DFT results

Rb2Li4Ac2BiSb3 (space group Cm, monoclinic); PET-MAD-S 1.6 (machine-learned potential); formation energy -0.91 eV per atom
alamosite (lead metasilicate); DFT-PBEsol; formation energy -2.22 eV per atom [experiment: formation enthalpy = -1144.9 kJ/mol (alamosite, 298.15 K)]
β-CuCNS (space group R3m, rhombohedral); DFT-HSE06; formation energy 0.09 eV per atom
ScZrBi intermetallic (space group I4/mmm, tetragonal); revTPSS (remark: doubtful: it includes the strain energy of another functional's geometry); formation energy -0.56 eV per atom
CoNi2Pd3 intermetallic (space group R32, rhombohedral); DFT-HSE06; formation energy -0.16 eV per atom
Hf5Sb4 (space group P63/mcm); DFT-HSE06; formation energy -0.54 eV per atom
Bi2SbGaSe6 (space group R3m, rhombohedral); r2SCAN+D3(BJ); formation energy -0.39 eV per atom
VB2F8 (space group C2/m, monoclinic); rev-vdW-DF2; formation energy -2.75 eV per atom